Calculated properties

rhombohedral LaFeNi2 (R-3m) was studied in DFT (r2SCAN), where its interband imaginary permittivity ε″ at 3 eV equals 14 and its interband imaginary permittivity ε″ at 5 eV equals 5.8.
monoclinic VMo2 (C2/m) was studied in DFT (r2SCAN), where its interband imaginary permittivity ε″ at 0.5 eV equals 78, its interband imaginary permittivity ε″ at 0.75 eV equals 51, its interband imaginary permittivity ε″ at 1 eV equals 46, its interband imaginary permittivity ε″ at 1.25 eV equals 41, its interband imaginary permittivity ε″ at 1.5 eV equals 33 and its interband imaginary permittivity ε″ at 2 eV equals 27.